Computed values

DFT-r2SCAN predicts that V₂CrSe₃ [P6₃/mcm] has an atomic volume of 18.5 A^3/atom.
DFT-PBE predicts that NiLiB [Fddd] has a density of 4.38 g/cc, an energy above the convex hull of competing phases of 49 meV per atom, a cohesive energy of 4.43 eV/atom and a DOS at EF of 0.29 per eV per atom.
DFT-r2SCAN predicts that AlCu₄Sc [F4̄3m] has a modulus of rigidity (G) of 67 GPa and a modulus of elasticity in tension of 173 GPa.
r2SCAN+U+rVV10 gives Ti₂MnO₄ [P4₁] an atomic volume of 11.5 A^3/atom.